crystal	symmetry	system	method	remark	result
AgCu2	P63/mmc	-	LAK	doubtful: it includes the strain energy of another functional's geometry	formation energy 0.24 eV/atom
ordered YSc0.5Ga0.5N2	C2	-	r²SCAN	-	volume 12.8 Å³/atom
Sr2Zr3O8	C2/m	-	MACE-MPA-0 (machine-learned potential)	-	bulk modulus 98 GPa
CsCl-type ScCu	-	-	LDA	-	density of states within about 0.2 eV of the Fermi level 0.666 states/eV per atom; mean Fermi velocity 4.872 10⁵ m/s
NiBaSe2O8	R-3	-	HSE06	-	largest spin moment on one atom 1.753 μB
Cr3Si-type PtV3	-	-1% [111] uniaxial strain	MEAM (force field)	-	energy relative to the unstrained cell 0.520 meV/atom; uniaxial stress, positive in tension -1.191 GPa
AlHfN	P4/nmm	-	BEEF-vdW	-	formation energy -0.95 eV/atom
YFe2GeP	I4mm	-2.4% uniaxial strain along [110]	PBEsol	-	volume 14.2 Å³/atom
CdZn3Se4	I-42m	-	PET-MAD-S 1.6 (machine-learned potential)	-	bulk modulus 57 GPa
NiCo2La6	P-31m	-	SevenNet-0 (machine-learned potential)	doubtful: it relaxed to a cell whose proportions differ from the given one's by over 8%	lowest optical phonon at the zone centre (negative if imaginary) -31.63 cm⁻¹
CuNa4I5	R-3m	-	HSE06	-	volume 31.7 Å³/atom
ZnMnBa2O2SeS	P3m1	-	PBEsol	-	mean electron effective mass 0.29 m_e